1. SrCaI4 (No. 10), Br substitutional on I (next to 1 Ca and 2 Sr), 1/16 substitution: r²SCAN+D3(BJ)-ATM energy of substitution -0.55 eV
2. TaNbW14 (No. 65), neutral Ta-on-W antisite (site 4 of 6), 32-atom cell, chemical potentials of the pure elements: optB88-vdW (remark: doubtful: it includes the strain energy of another functional's geometry) defect formation enthalpy ΔHf -0.33 eV
3. Ga8TeSe5S2 (No. 156), neutral native Se interstitial, 48-atom supercell: SCAN0 theoretical largest Eg near the Fermi energy 2.284 eV, theoretical E_LUMO − E_HOMO 2.284 eV
4. Hg3S2Te (No. 9): Stillinger-Weber (force field) lowest Γ-point phonon frequency excluding acoustic modes (imaginary reported as negative) 43.94 cm^-1
5. Cu6SeS3Cl4 (No. 146): DFT (r2SCAN) ΔHf -0.32 eV per atom
6. La3Zn2Ga (No. 123), Ag substitutional on Zn, 1/8 substitution: AM05 density of states within about 0.4 eV of the Fermi energy 0.934 states/eV per atom
7. Ti8ZnSb2 (No. 12): MACE-MPA-0 (machine-learned potential) ΔHf -0.23 eV per atom
8. CaMgCu2P2(11-20) surface (No. 164), 7.9-Å-thick slab: DFT (r2SCAN) ionisation energy 3.49 eV
9. Ti5WMn4 (No. 123), neutral vacant Ti site (8-fold site), 40-atom supercell: DFT (PBEsol) density of states within about 0.4 eV of the Fermi energy 1.155 states/eV per atom, degree of spin polarisation around EF -23.90 %, net spin magnetic moment per cell 9.761 μB, largest atomic spin magnetic moment 1.438 μB
10. SnGeBi4Te8, Sb substitutional on Bi (site 1 of 2) in a sheet, 12.5% Sb doping: DFT-LDA ionisation energy 4.98 eV
11. CoGa2Al6 (P-62m), (10-10) surface, 5.9 Å film: r²SCAN+rVV10 work function φ 4.47 eV
12. Ta5Mo4Co(1 1 0) surface (No. 123), 4.5-Å-thick slab: hybrid DFT (HSE06) work function φ 4.59 eV
13. TeSeO4 (No. 46): DFT (r2SCAN) ΔHf -0.95 eV per atom
14. Ba2Pt2Al(10-10) surface (No. 166), 6.3-Å-thick slab: SCAN+rVV10 work function φ 2.94 eV
15. CsO3Br (No. 160): HISS+SOC theoretical bandgap 6.57 eV
16. Sn8GeSi7 (P-4), neutral Sn vacancy (site 4 of 4), 32-atom cell, from the pure elements: PET-OMAD-S (machine-learned potential) defect formation enthalpy ΔHf 1.40 eV
17. Ga2Te4Se (No. 12): r²SCAN+D4 electron effective mass m* 0.36 m0
18. AgAuCuSn (P3m1), (11-20) surface, 6.3 Å film: PET-OMat-S (machine-learned potential) E_surf 0.65 J/m^2
19. ZrTaSi, (001) surface slab, thickness t ≈ 7 Å (ordered-cell indices), Ti substitution at the outermost Zr sites: DFT (PBEsol) average nearest-neighbor distance ⟨dNN⟩ 2.703 Å, height difference Δz between the highest and lowest atoms 4.417 Å, separation between a replacement atom and the closest atom in the rest of the thin film 2.706 Å
20. Li3LaAs2 (P-3m1), (10-10) surface, 14.9 Å film: hybrid DFT (HSE06) theoretical bandgap 0.86 eV
21. BiSO3F(0 1 0) surface (No. 11), 14.2-Å-thick slab: hybrid DFT (HSE06) electron affinity 2.81 eV
22. Ti6Ir5 (No. 65): DFT (PBEsol) lowest Γ-point phonon frequency excluding acoustic modes (imaginary reported as negative) 70.55 cm^-1
23. ZrTaCSn(10-10) surface (No. 164), 11.4-Å-thick slab: DFT (r2SCAN) E_surf 2.42 J/m^2
24. D022 Pd3In, Rh substitutional on Pd (site 2 of 2), 1/24 substitution: hybrid DFT (HSE06) density of states within about 0.4 eV of the Fermi energy 0.370 states/eV per atom
25. Tl2O (No. 166), neutral vacant Tl site (site 1 of 2), 24-atom supercell: LDA+U (remark: doubtful: the moment doesn't fit the electron count, so bands are partly filled on this k-mesh) net spin magnetic moment per cell 0.857 μB, largest atomic spin magnetic moment 0.211 μB
26. TiAu4Zn3 (No. 123): r²SCAN+SOC density of states within about 0.4 eV of the Fermi energy 0.456 states/eV per atom
27. Ga3Al5As6Sb2 (No. 8), Te substitutional on Sb (next to 3 Al and 1 Ga), 1/6 substitution: hybrid DFT (HSE06) (remark: doubtful) theoretical largest Eg near the Fermi energy 0.966 eV
28. Hf3RhPd2Al3(10-10) surface (No. 189), 12.4-Å-thick slab: DFT (r2SCAN) average nearest-neighbor distance ⟨dNN⟩ 2.616 Å, film thickness measured between the outermost atomic centers 10.58 Å, minimum atomic pair distance r_min 2.519 Å
29. YPd5Si (No. 123), neutral vacant Si site, 28-atom supercell: DFT (PBEsol) density of states within about 0.4 eV of the Fermi energy 0.445 states/eV per atom
30. Sc2HfP2 (No. 127), Cl substitutional on P, 1/16 substitution: SevenNet-0 (machine-learned potential) energy of substitution 0.80 eV
31. infinite-layer CaCuO2, S substitutional on O, 1/16 substitution: DFT (PBEsol) density of states within about 0.4 eV of the Fermi energy 0.221 states/eV per atom
32. GdCr2Si2(1 0 0) surface (No. 139), 7.6-Å-thick slab: rev-vdW-DF2+U (remark: doubtful) density of states within about 0.2 eV of the Fermi energy 0.853 states/eV per atom, degree of spin polarisation around EF -5.33 %, largest atomic spin magnetic moment 6.984 μB